| Crystal | Space group | Case | Theory | Remark | Result | lab value |
|---|---|---|---|---|---|---|
| germanium dioxide | C2/m | under uniaxial strain of -0.5% in the [001] direction | optB88-vdW | - | theoretical smallest direct gap 3.731 eV | unstrained GeO2 (rutile, P42/mnm): band gap 4.68 eV |
| SrAg₂Te₂ | C2/c | - | B1WC | - | theoretical smallest direct gap 1.800 eV | - |
| Mg2CrN3 | C2/c | - | DFT (r2SCAN) | - | theoretical band gap 0.3 eV | - |
| Sb₄Te₃ | R3̄m | under uniaxial strain of -4.5% in the [112̄0] direction | DFT-PBEsol | doubtful: it relaxed to a cell whose proportions differ from the given one's by over 8% | volume 31 Å³ per atom | - |
| PbMn2Cl6 | P-31m | +1% uniaxial strain along [0001] | DFT (r2SCAN) | - | net magnetic moment 1.1 μB per atom | - |
| MgZrAu | P4/nmm | - | DFT (LDA) | - | theoretical band gap 0.0 eV | - |
| CaTiBr₅ | C2/c | - | HISS | - | hole mass (harmonic mean over directions) 1.862 m_e; largest spin moment on one atom 0.920 μB | - |
| Nb₄W₂RhCu | R3̄m | - | DFT (r2SCAN) | - | density of states within about 0.2 eV of the Fermi level 0.808 states/eV per atom; shear modulus (Hill average) 72.13 GPa; Young's modulus (Hill average) 195.1 GPa; elastic constant C11 324.5 GPa; elastic constant C12 172.9 GPa; elastic constant C13 160.1 GPa | - |
| ScTiTa₂O₈ | P2 | fixed LuScTa₂O₈ cell | mBEEF | - | net magnetic moment 0.1 μB per atom | - |
| InGa3N2As2 | Cmm2 | - | DFT-PBEsol | - | density of states within about 0.2 eV of the Fermi level 0.173 states/eV per atom | - |
| Cd₂SeS | Pmc2₁ | - | rSCAN | - | hole mass (harmonic mean over directions) 0.343 m_e; median energy of the optical transitions 5.566 eV | - |
| MgFePd₆ | P4/mmm | - | DFT-PBEsol | - | elastic constant C13 150.0 GPa; elastic constant C33 218.1 GPa; elastic constant C44 91.10 GPa; largest spin moment on one atom 3.177 μB; magnetocrystalline anisotropy (positive for an easy axis) 0.000 meV/atom; magnetocrystalline anisotropy per volume (positive for an easy axis) 0.000 MJ/m³ | - |